Relaxed structures from a DFT study of the gas-phase protolysis W(CH3O)Cl5 + CH3OH → W(CH3O)2Cl4 + HCl

They can include metastable forms and fragments. Learned potentials proposed many of the starting structures.

A free molecule (2 C, 4 Cl, 6 H, 2 O and 1 W atoms, singlet), relaxed in ωB97X-D3(BJ):
15
pbc="F F F"
W -0.081 -0.525 0.443
C -2.435 0.13 -1.394
H -2.881 -0.878 -1.378
H -2.446 0.55 -2.409
H -2.976 0.787 -0.694
O -1.096 0.035 -0.957
C 2.6 0.943 0.49
H 3.135 0.263 -0.193
H 2.854 0.697 1.534
H 2.838 1.991 0.262
O 1.215 0.743 0.306
Cl -1.516 0.736 1.766
Cl 1.342 -1.869 -0.809
Cl 0.9 -1.214 2.429
Cl -1.453 -2.388 0.603

A free molecule (2 C, 4 Cl, 6 H, 2 O and 1 W atoms, singlet), relaxed in ωB97X-D3(BJ):
15
pbc="F F F"
W -0.047 0.154 -0.742
C -2.177 -1.852 0.19
H -2.963 -2.351 -0.395
H -2.621 -1.233 0.985
H -1.494 -2.595 0.633
O -1.44 -1.019 -0.671
C 2.23 1.68 0.641
H 2.755 0.809 1.063
H 1.625 2.166 1.422
H 2.949 2.392 0.211
O 1.373 1.237 -0.383
Cl -0.992 1.084 1.193
Cl 0.854 -0.726 -2.656
Cl 1.103 -1.443 0.533
Cl -1.154 1.697 -2.024
